DFT results

[r2SCAN] intermetallic SrCaNi2Al6 (Amm2, orthorhombic), on the lattice of SrCaPt2Al6: density of states within about 0.2 eV of the Fermi level = 0.495 states/eV per atom
[PBEsol] Ca2MgRu2 (Immm): elastic Debye temperature = 310.0 K
[HSE06+D3] C2 N4 O4 Se3 (C2/c, monoclinic): calculated band gap = 2.07 eV
[HSE06] intermetallic ZrCu2Sn (P6_3/mmc, hexagonal): calculated band gap = 0.00 eV
[r2SCAN] intermetallic Cu3Al5 (Pmmm, orthorhombic): density of states within about 0.2 eV of the Fermi level = 0.325 states/eV per atom
[PET-OMAD-S+D3(BJ) (machine-learned potential)] Al1 In2 Se2 Te1 (Cm, monoclinic): volume = 27.7 Å³ per atom
[r²SCAN+D3(BJ)-ATM] C12H10Cl2HgN2O4 (P-1, triclinic): mean electron effective mass = 5.61 electron masses
[LDA] intermetallic Ta5Mn4Fe (P4/mmm, tetragonal): formation energy = -0.26 eV per atom
[PBEsol+SOC] MgGeS2 (P4/mmm) (remark: doubtful: so small a gap may close between the k-points): calculated band gap = 0.04 eV
[OFR2] intermetallic Cr3W6Mo2 (C2/m, monoclinic): density of states within about 0.4 eV of the Fermi level = 0.689 states/eV per atom
[PBEsol] scandium indium nitride (Sc2InN) (R-3m, rhombohedral), -1% uniaxial strain along [0001]: density of states within about 0.2 eV of the Fermi level = 0.521 states/eV per atom, mean Fermi velocity = 4.432 10⁵ m/s, energy relative to the unstrained cell = 1.112 meV/atom, uniaxial stress, positive in tension = -1.991 GPa
[BEEF-vdW] Li4 Nb4 O7 S1 (Cm, monoclinic), +0.75% biaxial strain in the (001) plane: calculated band gap = 1.41 eV
[BEEF-vdW] palladium copper oxide (Pd3CuO) (Pm-3m, cubic): lowest optical phonon at the zone centre (negative if imaginary) = 88.64 cm⁻¹
[r2SCAN] niobium chromium carbide (Nb3CrC3) (R3m, rhombohedral), +1.5% biaxial strain in the (0001) plane: strain normal to the (0001) plane = -0.982 %
[PET-OMat-S (machine-learned potential)] Ag2CdSiSe2Te2 (Pm): transverse speed of sound in a polycrystal = 1.606 km/s, elastic Debye temperature = 174.2 K
[r2SCAN] chalcopyrite cadmium germanium diarsenide, -1.5% biaxial strain in the (110) plane: volume = 24.8 Å³ per atom
[PBEsol] Mg2 Mn1 O6 Te1 (P1, triclinic), spins 120° spiral: net magnetic moment = 0.00 μB per atom
[HSE03] intermetallic V2Co3 (Cmcm, orthorhombic): volume = 11.1 Å³ per atom
[PBEsol] Hg1 Se1 Te4 Zn4 (P1, triclinic), +2.4% biaxial strain in the (001) plane: hole mass (harmonic mean over directions) = 0.114 m_e, energy relative to the unstrained cell = 7.288 meV/atom, mean in-plane stress, positive in tension = 1.761 GPa
[optB88-vdW] 4Hc-tantalum(IV) selenide: density of states within about 0.4 eV of the Fermi level = 0.688 states/eV per atom
[SevenNet-0 (machine-learned potential)] Hg3 Se3 Te4 Zn4 (R3m, rhombohedral): volume = 29.8 Å³ per atom
[LDA] intermetallic Ta3W2Ru (Cmmm, orthorhombic) (remark: doubtful: it includes the strain energy of another functional's geometry): formation energy = -0.21 eV per atom
[LDA] intermetallic Pt2Ga2Sn (P-3m1, trigonal): formation energy = -0.47 eV per atom
[rVV10] C3H7AsO2 (P-1, triclinic): volume = 10.5 Å³ per atom